Crystal & Space group & Theory & Result \\
\hline
CoAlW₂O₈ & P1̄, #2 & r2SCAN+U & elastic constant (C45) 10.3 GPa; elastic constant (C46) -0.7 GPa; elastic constant (C56) -4.5 GPa \\
BaYPd₁₀ & Pmmm, #47 & r2SCAN & interband ε2 (0.5 eV) 61; interband ε2 (0.75 eV) 40; interband ε2 (1 eV) 37; interband ε2 (1.25 eV) 36; interband ε2 (1.5 eV) 26; interband ε2 (2 eV) 19 \\
CaRhAs & P213 & r2SCAN & calculated band gap 0.0 eV \\
SrRu₂Al₉ & P6/mmm, #191 & r2SCAN & interband ε2 (0.5 eV) 33; interband ε2 (0.75 eV) 19; interband ε2 (1 eV) 23; interband ε2 (1.25 eV) 22; interband ε2 (1.5 eV) 14; interband ε2 (2 eV) 20 \\
MnAl₂I₆Cl₂ & C2/m, #12 & r2SCAN+U+rVV10 & electron mass (at 18° from the normal to the ab plane) 9.9 m_e; electron mass (at 18° from a) 12 m_e; electron mass (along b) 14 m_e \\
SrLaRh2O6 & Imm2 & r2SCAN & mean Bader charge (Sr) 1.62 e; mean Bader charge (La) 2.16 e; mean Bader charge (Rh) 1.48 e; mean Bader charge (O) -1.12 e \\
KNbO2F2 & P21/m & r2SCAN shifted to the HSE06 gap & refractive index at long wavelengths 1.77; electronic permittivity 3.13; refractive index at 589 nm 1.81; birefringence at long wavelengths 0.174; birefringence at 589 nm 0.195; Abbe number 28 \\
Sc₂AuC & P6₃/mmc, #194 & r2SCAN & colour CIELAB (L*) 77; colour CIELAB (a*) -3; colour CIELAB (b*) -4; colour CIELAB (C*) 5 \\
Sn₄Sb₂TeSe & Fmm2, #42 & r2SCAN+rVV10 & nearest neighbours (Sn–Se) 2.81 Å; nearest neighbours (Sn–Sb) 3.04 Å; nearest neighbours (Sn–Te) 3.05 Å \\
Au6ZnGe2 & C2/m & r2SCAN & quadrupole coupling size (Ge) 24.9 MHz; highest NQR line (Ge) 3.87 MHz \\
Tl₃BeCl₅ & I4/mcm, #140 & r2SCAN+rVV10 & electron density of states mass 1.1 m_e; effective density of conduction states at 300 K 2.9e+19 per cm³; distance to the next conduction band 0.29 eV; hole mass 1.9 m_e; hole density of states mass 7.6 m_e; effective density of valence states at 300 K 5.3e+20 per cm³ \\
Tl₂AgHgCl₆ & C2/m, #12 & r2SCAN+rVV10 & nearest neighbours (Hg–Cl) 2.36 Å; nearest neighbours (Ag–Cl) 2.46 Å; nearest neighbours (Tl–Cl) 3.17 Å \\
GaI₃ & P2₁/c, #14 & r2SCAN with spin–orbit coupling & r2SCAN gap with the coupling 2.21 eV \\
C₇H₆Cu₂I₂N₂ & P2₁/c, #14 & r2SCAN+rVV10 & mean electron mass 3.20 electron masses \\
TaMo6 & I4/mmm & r2SCAN & volume 16 Å³ per atom \\
MnNiCu₂ & I4/mmm, #139 & r2SCAN & interband ε2 (3 eV) 15; interband ε2 (5 eV) 7.3 \\